Q: What does HSE06 ΔSCF on r2SCAN+rVV10 geometries give for a Si atom (in Cl4HOSi2; bonded to 3 Cl and Si) of the adsorbed product of the step O-Si(SiCl3)Cl2* + H2O → O-Si(SiCl3)Cl(OH)* + HCl (earlier: Si2Cl6 binds at O-H and loses Cl as HCl; SiCl3 = trichlorosilyl) on hydroxylated α-cristobalite SiO$_2$(101) (single silanols, 4.9 OH/nm²) (coverage 0.61 per nm²) (remark: its lab check passed, but had no case like this; the product may have lower forms)?
A: The Si 2p3/2 XPS peak position on a binding-energy scale zeroed at the adsorbate-free surface's vacuum level and calibrated with one measured line is 108.87 eV and the Si 2p3/2 chemical shift referenced to the substrate's own Si 2p3/2 line is 0.18 eV.

Task: estimate the HSE06 ΔSCF on r2SCAN+rVV10 geometries result for a surface Si atom (bonded to O and 2 Si, and to O of the adsorbate; 1.4 Å below the adsorbate-free surface's top heavy atom) beside reacted acetylacetone (enol) (inserted into a surface Si-Si bond) on Si(100)-(2×1):H,OH with one of each on every dimer and all OH along the same edge of the row (coverage 0.85 per nm²) (remark: other products may be lower).
Answer: Si 2p3/2 XPS peak position on a binding-energy scale zeroed at the adsorbate-free surface's vacuum level and calibrated with one measured line 105.47 eV and Si 2p3/2 chemical shift referenced to the substrate's own Si 2p3/2 line 1.79 eV